DFT results

At the r2SCAN ΔSCF on r2SCAN+rVV10 geometries level, a surface Zr atom (bonded to 6 O, and to O of the adsorbate; 1.8 Å below the adsorbate-free surface's top heavy atom) beside the adsorbed product of the step O-Zr(C5H5)(NMe2)2* + O3 → O-Zr(C5H5)(NMe2)(NMeCH2-OOOH)* (earlier: ZrCp(NMe2)3 binds at O-H and loses NMe2 as HNMe2) on hydroxylated monoclinic ZrO2(-111) surface (4.5 bridging OH/nm²) (surface concentration Γ = 0.75 nm⁻²) (remark: its lab check passed, but had no case like this; the product may have lower forms; less sure for a transition metal in a compound) shows a Zr 3d5/2 binding energy shift relative to the substrate peak of 0.23 eV, a ΔBE_initial(Zr 3d5/2) vs. substrate peak of 0.21 eV and a relaxation contribution to the Zr 3d5/2 chemical shift with respect to the substrate peak of 0.02 eV. At the PBEsol ΔSCF on r2SCAN+rVV10 geometries level, a Zr atom (in C6H18N3Zr; bonded to 3 N, and to O of the surface) of the adsorbed product of the step O-H* + Zr(NMe2)4 → O-Zr(NMe2)3* + HNMe2 on Ge(100)-(2×1), with one OH and one H on each dimer, and every OH on the same side of the row (coverage 0.78 per nm²) (remark: not checked against measurements; the product may have lower forms; less sure for a transition metal in a compound) shows a core-level Zr 3d5/2 binding-energy shift relative to Zr bonded to 4 N in gaseous Zr(NMe2)4 of -0.16 eV.